Simulation summary

[r2SCAN meta-GGA] Tl₂AlF₅ (P4/mmm): density = 6.06 g/cm3, energy relative to competing phases = 12 meV per atom, cohesive energy per atom = 4.44 eV per atom
[r²SCAN+rVV10] Sc₂SbTe (P6₃/mmc): magnetic moment per atom = 0.00 μB per atom
[r2SCAN meta-GGA] SiSe (Cmc2₁): density = 3.47 g/cm3, energy relative to competing phases = 54 meV per atom, cohesive energy per atom = 3.94 eV per atom
[r2SCAN meta-GGA] MgMnTe₂ (I4̄2d), temperature: 300 (remark: without scattering by spins): lattice contribution to the thermal conductivity at 300 K, maximized over direction (Boltzmann equation, r2SCAN functional) = 12.36 W/(m·K), κL (avg., isotopically pure, 300 K, r2SCAN-BTE) = 12.61 W/(m·K), a-axis lattice thermal conductivity at 300 K (r2SCAN, phonon BTE) = 12.36 W/(m·K), BTE-calculated b-direction phonon thermal conductivity κph at 300 K in r2SCAN = 12.36 W/(m·K), r2SCAN BTE lattice thermal conductivity along c at 300 K = 12.05 W/(m·K)
[r²SCANh] Ga₄TiO₈ (C2/m): calculated minimum direct energy gap = 3.98 eV, calculated electronic band gap Eg with SOC included = 3.97 eV, density = 5.25 g/cm3, energy relative to competing phases = 5 meV per atom
[r2SCAN meta-GGA] InWO₄ (P2/c): E_f = -2.01 eV per atom
[r2SCAN meta-GGA] Li₄MnSn₂Se₇ (Cc): largest atom-resolved magnetic moment = 4.31 μ_B, μ_0M_s = 0.00 T, min(E_non-FM) − EFM = -2 meV per magnetic atom
[r2SCAN meta-GGA] Lu₂ZnN (Cmcm): density = 10.34 g/cm3, energy relative to competing phases = 99 meV per atom, cohesive energy per atom = 4.82 eV per atom, electronic DOS g(EF) = 0.37 per eV per atom